MgCd2ZnS4 (space group Pm), neutral Cd-on-Zn antisite, 32-atom cell
functional: r²SCAN
average outward breathing displacement of the defect's nearest neighbours: 0.168 Å
maximum atomic displacement in the host lattice: 0.179 Å

molybdenum monophosphide (space group P6_3/mmc), V_Mo^× (site 2 of 2), supercell of 32 atoms
functional: PBEsol
average outward breathing displacement of the defect's nearest neighbours: -0.077 Å
maximum atomic displacement in the host lattice: 0.077 Å

Cu5Mg3 (space group C222), V_Mg^× (next to 8 Cu and 4 Mg), supercell of 32 atoms
functional: PBEsol
average outward breathing displacement of the defect's nearest neighbours: -0.063 Å
maximum atomic displacement in the host lattice: 0.371 Å

WC-type niobium(III) nitride, V_N^×, supercell of 36 atoms
functional: LDA
average outward breathing displacement of the defect's nearest neighbours: 0.010 Å
maximum atomic displacement in the host lattice: 0.016 Å

ordered In0.5Ga0.5Te (space group P-6m2), Ga_Te^× (next to 3 In), supercell of 32 atoms
functional: PBE+D3(BJ)
average outward breathing displacement of the defect's nearest neighbours: -0.354 Å
maximum atomic displacement in the host lattice: 0.364 Å

SnZr2HfS8 (space group C2/m), V_Zr^×, supercell of 24 atoms
functional: PBE
average outward breathing displacement of the defect's nearest neighbours: -0.186 Å
maximum atomic displacement in the host lattice: 0.864 Å

IrTiO4 (space group P-42_1m), V_Ti^×, supercell of 24 atoms
functional: r²SCAN
average outward breathing displacement of the defect's nearest neighbours: 0.150 Å
maximum atomic displacement in the host lattice: 0.265 Å

AlIn2N3 (space group P3m1), V_In^× (site 2 of 4), supercell of 36 atoms
functional: PBE
average outward breathing displacement of the defect's nearest neighbours: 0.154 Å
maximum atomic displacement in the host lattice: 0.250 Å

GeSi2N4 (space group Cc), Ge_Si^× (site 2 of 2), supercell of 28 atoms
functional: PBEsol
average outward breathing displacement of the defect's nearest neighbours: 0.094 Å
maximum atomic displacement in the host lattice: 0.099 Å

CrPb2O5 (space group C2/m), neutral Pb vacancy (3-fold site), 32-atom cell
functional: PBE
average outward breathing displacement of the defect's nearest neighbours: 0.457 Å
maximum atomic displacement in the host lattice: 0.931 Å

Co2GeSi (space group P21), neutral Si-on-Co antisite (next to 6 Co, 3 Ge and 4 Si), 32-atom cell
functional: PBEsol
average outward breathing displacement of the defect's nearest neighbours: 0.016 Å
maximum atomic displacement in the host lattice: 0.198 Å

NiAl4 (space group R-3m), neutral Al vacancy (3-fold site), 35-atom cell
functional: PBE
average outward breathing displacement of the defect's nearest neighbours: 0.037 Å
maximum atomic displacement in the host lattice: 0.053 Å

ordered Ge1.5Si1.5N4 (space group R3), Si_Ge^×, supercell of 28 atoms
functional: r²SCAN
average outward breathing displacement of the defect's nearest neighbours: -0.090 Å
maximum atomic displacement in the host lattice: 0.096 Å

In2GaAl2Sb5 (space group Cm), neutral Sb vacancy (next to 1 Al and 3 Ga), 30-atom cell
functional: PBE
average outward breathing displacement of the defect's nearest neighbours: -0.173 Å
maximum atomic displacement in the host lattice: 0.819 Å

In3Ga2AlN6 (space group P3m1), neutral N vacancy (site 2 of 6), 36-atom cell
functional: PBE
average outward breathing displacement of the defect's nearest neighbours: -0.077 Å
maximum atomic displacement in the host lattice: 0.159 Å

ordered In0.5Ga0.5P (space group P3m1), V_P^× (next to 1 Ga and 3 In), supercell of 36 atoms
functional: PBEsol
average outward breathing displacement of the defect's nearest neighbours: -0.209 Å
maximum atomic displacement in the host lattice: 0.430 Å